Calculated properties

With hybrid DFT (HSE06), we obtain for the (10-1) facet of MnGe2F6 in P21/c (F-terminated, with F and F beneath, from the bulk band edges) an E_vac − E_VBM of 6.98 eV.

With DFT (r2SCAN), we obtain for the (001) facet of Cu10Hg3Zn2Sn5S20 in C2 (terminated by a half-occupied layer of Hg, with S, Cu, S, Sn, S, Cu, S, Hg, S, Cu, S, Sn and S beneath, from the bulk band edges) an E_vac − E_VBM of 4.98 eV.

Calculations on the (110) facet of MgCrO4 (magnesium chromate) in C2/m (terminated by a half-occupied layer of O, with a half-occupied layer of O and Cr beneath, from the bulk band edges) with hybrid DFT (HSE06) yield an E_vac − E_VBM of 9.38 eV.

With hybrid DFT (HSE06), we obtain for the (116) facet of In2AlSb3 in I-4m2 (In2AlSb3-terminated, with In2AlSb3 beneath, from the bulk band edges) an E_vac − E_VBM of 4.91 eV.

With hybrid DFT (HSE06), we obtain for the (101) surface of Ag2ZnSnS4 in I-42m (ending in half a plane of Zn over S, from the bulk band edges) an E_vac − E_VBM of 6.15 eV.

With hybrid DFT (HSE06), we obtain for the (100) surface of cotunnite-type SrH2 in Pnma (ending in H over H and Sr, from the bulk band edges) an E_vac − E_VBM of 5.82 eV.

Calculations on the (21-30) surface of BaBPO5 in P3121 (ending in O over half a plane of O, BaP (out of Ba2BP2O2), O (out of 3 O), O (out of BO2), O, half a plane of O, BaBP (out of Ba2BP2O2), BO2, O, 3 O, O, BO (out of BO2) and BaP, from the bulk band edges) with hybrid DFT (HSE06) yield an E_vac − E_VBM of 7.86 eV.

Calculations on the (100) facet of melilite-type Ba2FeGe2O7 (Ba-terminated, with O and GeO beneath, from the bulk band edges) with hybrid DFT (HSE06) yield an E_vac − E_VBM of 2.14 eV.